Calculated properties

crystal & system & method & remark & result \\
\hline
clean NiAl(110) & surface Al atom (bonded to 6 Ni and 4 Al, and to Co of the adsorbate; level with the adsorbate-free surface's top heavy atom) beside intact adsorbed Co(CO)3(NO), surface coverage 1.08 nm⁻² & r2SCAN ΔSCF on r2SCAN+rVV10 geometries & its lab check passed, but had no case like this & core-level Al 2p3/2 binding-energy shift (relative to the substrate's own line) -0.04 eV; initial-state part of the Al 2p3/2 shift (relative to the substrate's own line) 0.11 eV; final-state (screening) part of the Al 2p3/2 shift (relative to the substrate's own line) -0.15 eV \\
the Σ9 (111)/(-1-15)[1-10] asymmetric tilt grain boundary in diamond-cubic Si & - & DFT-PBEsol & not checked against measurements & work of separation 2.56 J/m² \\
W(100) without adsorbates & one impact of a neutral 15 eV He atom, incident along the normal, on a line that passes 1.41 Å from W at the top and 1.74 Å from W at the top, slab at 0 K & r2SCAN molecular dynamics & not checked against measurements; one trajectory, not a mean & kinetic energy of the reflected He 13.04 eV; share of its energy that the reflected He keeps 86.9 %; exit angle of the reflected He (from the normal) 12 degrees; scattering angle of the reflected He (from its incident direction) 168 degrees \\
amorphous In-Ga-Zn oxide (In:Ga:Zn = 5:1:6) & In atom (bonded to 4 O at 2.05 to 2.12 Å), defect-free, quenched sample 4 & LAK on r2SCAN geometries & such values missed their lab check, which had only other elements; a learned potential made the glass & quadrupole coupling C_Q of ¹¹⁵In 172 MHz \\